First-principles data

Task: estimate the HSE06 defect levels and relaxation energies in a Poisson and trap-rate device model result for lone Nb in HfO2, 5 nm on 3.8 nm of SiO2.
Answer: memory window 2.89 V, log10 retention time (s) 10.8 and log10 of the erase time in seconds -0.655